MnBi2 (Pnnm) was studied in PBEsol (remark: not the ground state), where its near-Fermi-level density of states (DOS, window half-width ≈ 0.2 eV) equals 0.881 states/eV per atom, its spin polarisation near the Fermi level equals -40.99 %, its G<sub>Hill</sub> equals 26.57 GPa, its Young's modulus E in the Hill approximation equals 63.62 GPa, its largest on-site spin moment equals 3.020 Bohr magnetons and its Poisson's ratio (Hill) equals 0.198.